Computed values

At the r2SCAN meta-GGA level, MgZn2Te3(100) surface in I-4m2 (4.4 Å thick layer) shows a surface formation energy of 0.28 J/m2.
According to r2SCAN meta-GGA, the (001) surface of Au3Cu2 in Immm (7.5 Å film) has an average nearest-neighbour interatomic distance of 2.660 Å, a height difference between the highest and lowest nuclei in the film of 5.817 Å and a shortest nearest-neighbor distance of 2.651 Å.
According to r2SCAN meta-GGA, NbNiSn in P63/mmc has an a-axis length of 4.403 Å and a c-axis length of 5.825 Å.
At the HSE06 hybrid DFT level, Ge2Si2C(010) surface in Cm (7.2 Å thick layer) shows an electron affinity χ of 4.58 eV.
According to r2SCAN meta-GGA, a neutral P vacancy (site 3 of 4) in InAl3P4 in R3m (32-atom cell) (remark: doubtful: the moment doesn't fit the electron count, so bands are partly filled on this k-mesh) has a net spin magnetic moment per cell of 0.778 Bohr magnetons and a largest atomic spin magnetic moment of 0.073 Bohr magnetons.
At the BEEF-vdW level, CuNbO3(010) surface in P-1 (18.0 Å thick layer) (remark: doubtful: it includes the strain energy of another functional's geometry) shows a surface formation energy of 0.56 J/m2.
According to r2SCAN+D3(BJ), RuPt5(110) surface in P4/mmm (7.7 Å thick layer) has a calculated electronic band gap of 0.00 eV.
According to DFT-LDA, Bi replacing Ta in TaPd2 in Immm (substituted fraction x = 1/9) (remark: doubtful: it includes the strain energy of another functional's geometry) has a substitution energy of 1.96 eV.
According to DFT (PBEsol), Sn substituting for P (site 4 of 4) in RuSi4P4 in P1 (1 in 24) has a substitution energy of 2.71 eV.
According to HSE06 hybrid DFT, the (100) surface of CsAlH2 in Cmcm (8.9 Å film) has a calculated electronic band gap of 0.35 eV.
At the r2SCAN meta-GGA level, the (110) surface of MgAuIn in F-43m (11.4 Å film) shows an average nearest-neighbour interatomic distance of 2.754 Å, a height difference between the highest and lowest nuclei in the film of 9.285 Å and a shortest nearest-neighbor distance of 2.725 Å.
According to DFT (PBEsol), Ni6Au2Sn7Pb5 in Pm has an average DOS within approximately ±0.4 eV of the Fermi level of 0.430 states/eV per atom and an enthalpy of mixing ΔH_mix from the R-3m end members Ni3AuSn6 and Ni3AuPb6 of 15.52 meV/atom.
According to PET-OMat-S (machine-learned potential), Pt4NiGa in Cmmm has an incompressibility of 214 GPa.
At the DFT (PBEsol) level, YVGe(001) surface in P4/nmm (7.6 Å thick layer) shows a workfunction of 2.56 eV.
At the DFT (PBEsol) level, Ca3TaN3(001) surface in Cmcm (10.2 Å thick layer) shows an E_vac − E_VBM of 3.20 eV.
At the DFT (PBEsol) level, Sc6ZnAl5(010) surface in Cmmm (7.1 Å thick layer) shows an average DOS within approximately ±0.2 eV of the Fermi level of 0.977 states/eV per atom.
At the DFT (PBEsol) level, trigonal BiF3(0001) surface (10.7 Å thick layer) shows an electron affinity χ of 3.57 eV.
At the TM level, Sc4HfTiO10 in Amm2 (remark: doubtful: it includes the strain energy of another functional's geometry) shows an enthalpy of mixing ΔH_mix from the Cmcm end members Sc2TiO5 and Sc2HfO5 of 1.625 meV/atom.
According to r2SCAN meta-GGA, AgCu3Ni2Sn2 in R-3m has a calculated electronic band gap of 0.00 eV.
According to BEEF-vdW, the (001) surface of CoPd2 in Immm (8.1 Å film) has a surface formation energy of 1.60 J/m2.
According to r2SCAN+D4, Se replacing P in BaGaP2O8 in C2/m (substituted fraction x = 1/8) (remark: doubtful: it includes the strain energy of another functional's geometry) has a substitution energy of 4.66 eV.
At the HSE06 hybrid DFT level, a neutral vacancy on the Ru sublattice in Ba3Ru2O7 in I4/mmm (calculated in a cell of 24 atoms) shows an average DOS within approximately ±0.4 eV of the Fermi level of 0.133 states/eV per atom, a spin polarization near the Fermi level of 50.15 %, a net spin magnetic moment per cell of 6.67 Bohr magnetons and a largest atomic spin magnetic moment of 1.543 Bohr magnetons.
At the SCAN+rVV10 level, S replacing I (site 3 of 6) in MgI2 in P3m1 (substituted fraction x = 1/24) shows a calculated widest gap in the density of states around EF of 3.114 eV and a calculated energy gap between occupied and unoccupied states of 0.585 eV.
According to DFT (PBEsol), Rh substituting for Co in B2 CoAl in Pm-3m (1 in 16) has an average DOS within approximately ±0.4 eV of the Fermi level of 0.470 states/eV per atom.